## hexagonal Co (cobalt) in P63/mmc, randomly distributed H interstitials, 3.1 per 100 lattice sites, begun with parallel moments
GGA-PBEsol results
r.m.s. atomic displacement √⟨u²⟩ relative to the lattice sites: 0.02 Å
largest principal strain against the perfect crystal at equal volume (in any cell, uncertain by up to 2 points): 0.1 %
average CN (interstitial–Co): 6

## orthorhombic ZrSi2 (zirconium disilicide) in Cmcm, randomly distributed O interstitials, 2.9 per 100 lattice sites
GGA-PBEsol results
r.m.s. atomic displacement √⟨u²⟩ relative to the lattice sites: 0.10 Å
largest principal strain against the perfect crystal at equal volume (in any cell, uncertain by up to 2 points): 0.9 %
average CN (interstitial–Si): 2.8
average CN (interstitial–Zr): 2

## TiSi2 in Cmcm, randomly placed Si atoms on Ti sites, 12.1 per 100 lattice sites, or 36% of the Ti sites
GGA-PBEsol results
remark: the lattice partly rebuilt itself on relaxing; not fully relaxed
r.m.s. atomic displacement √⟨u²⟩ relative to the lattice sites: 0.54 Å
largest principal strain against the perfect crystal at equal volume (in any cell, uncertain by up to 2 points): 1.8 %

## orthorhombic NiSi (nickel monosilicide) in Pnma, random distribution of Ge on the Si sublattice, 12.0 per 100 lattice sites, or 24% of the Si sites
GGA-PBEsol results
r.m.s. atomic displacement √⟨u²⟩ relative to the lattice sites: 0.05 Å
largest principal strain against the perfect crystal at equal volume (in any cell, uncertain by up to 2 points): 0.6 %

## Mo in Im-3m, randomly placed interstitial H atoms, 6.0 per 100 lattice sites
GGA-PBEsol results
r.m.s. atomic displacement √⟨u²⟩ relative to the lattice sites: 0.04 Å
largest principal strain against the perfect crystal at equal volume (in any cell, uncertain by up to 2 points): 0.2 %
average CN (interstitial–Mo): 4

## cubic Al3Sc (scandium trialuminide) in Pm-3m, randomly distributed C interstitials, 5.8 per 100 lattice sites
GGA-PBEsol results
r.m.s. atomic displacement √⟨u²⟩ relative to the lattice sites: 0.07 Å
largest principal strain against the perfect crystal at equal volume (in any cell, uncertain by up to 2 points): 0.4 %
average CN (interstitial–Al): 4
average CN (interstitial–Sc): 2

## orthorhombic Ni2Si (dinickel silicide) in Pnma, random distribution of Ni on the Si sublattice, 12.0 per 100 lattice sites, or 36% of the Si sites
GGA-PBEsol results
remark: a cell changed shape, which a film might not allow
r.m.s. atomic displacement √⟨u²⟩ relative to the lattice sites: 0.30 Å
largest principal strain against the perfect crystal at equal volume (in any cell, uncertain by up to 2 points): 3.8 %